First-principles data

Formula & Space group & System & experiment & Theory & Remark & Result \\
\hline
unsupported (101) nanosheet comprising 5 cationic layers of t-Hf$_{0.5}$Zr$_{0.5}$O$_{2}$ (P42/nmc) & - & Miller indices referred to a 3.6 × 3.6 × 5.2 Å cell, alternating Hf and Zr planes, under +3% biaxial strain, clean surfaces & - & LDA on r2SCAN+rVV10 geometries & not checked against measurements; it may have no barrier to the lower form; only metastable & surface energy (mean of both faces, relative to the equally strained crystal) 1.54 J/m^2; energy relative to the unstrained bulk monoclinic (P21/c) phase 613.5 meV per cation; vacuum level of the positively polarized surface relative to the negatively polarized surface -0.11 eV \\
a free-standing (101) film of 5 cation layers cut from tetragonal (P42/nmc) HfO2 & - & indexed on a 3.6 × 3.6 × 5.2 Å cell, with 1 × (O replaced by 2 Cl) on each face per 45 Å² cell & - & PBEsol on r2SCAN+rVV10 geometries & not checked against measurements & surface energy (mean of both faces, relative to the crystal and free HCl and H2O at 0 K) 0.52 J/m^2; relative energy (references: monoclinic P21/c bulk, free HCl and free H$_{2}$O, 0 K) 279.6 meV per cation; E(parent bulk) − E(monoclinic P21/c bulk) 134.8 meV per cation; reaction energy relative to the bare film per O replaced by 2 Cl, consuming HCl and releasing H$_{2}$O (negative if favorable) -2.017 eV; abs. face-to-face vacuum-level offset 0.00 eV \\
WAl5 & P6322 & (10-11) surface, outer planes as cut: Al/Al/Al/W at depths of 0.0/0.3/0.7/1.0 Å & - & optB88-vdW//rev-vdW-DF2 & not checked against measurements; the surface reconstructs far from this termination & surface energy (at mid-range chemical potentials) 1.59 J/m^2 \\
a free-standing (101) film of 5 cation layers cut from tetragonal (P42/nmc) ZrO2 & - & indexed on a 3.6 × 3.6 × 5.2 Å cell, at +3% biaxial strain, bare & - & one-shot HSE06 on r2SCAN+rVV10 orbitals and geometries & not checked against measurements; it may have no barrier to the lower form; only metastable & surface energy (mean of both faces, relative to the equally strained crystal) 1.26 J/m^2; energy relative to the unstrained bulk monoclinic (P21/c) phase 517.4 meV per cation \\
substrate-free brookite-type TiO$_{2}$ film ((001) orientation, 6 cation layers) & - & hkl for a 9.2 × 5.4 × 5.1 Å cell, ε$_{biax}$ = +2%, bare & - & one-shot HSE06 on r2SCAN+rVV10 orbitals and geometries & not checked against measurements & surface energy (mean of both faces, relative to the equally strained crystal) 0.82 J/m^2 \\
a free-standing (10-10) film of 6 cation layers cut from wurtzite (P63mc) GaN & - & bare & - & r2SCAN+rVV10 & not checked against measurements & surface energy (mean of both faces) 2.10 J/m^2; excess energy over wurtzite bulk (P63mc) 360.2 meV per cation; abs. face-to-face vacuum-level offset 0.00 eV \\
Pt & Fm$\bar{3}$m & (775) face, vicinal to (111), no surface reconstruction & Pt (Fm-3m): mean surface energy = 2.28 J/m² (solid at melting point) & RPBE on rescaled PBEsol geometries & not checked against measurements & surface energy 1.32 J/m^2 \\
Al & Fm$\bar{3}$m & (223) face, vicinal to (111), no surface reconstruction & Al (fcc, Fm-3m): mean surface energy = 1.169 J/m² (polycrystal, ultrasonic measurement) & RPBE on rescaled PBEsol geometries & not checked against measurements & surface energy 0.84 J/m^2 \\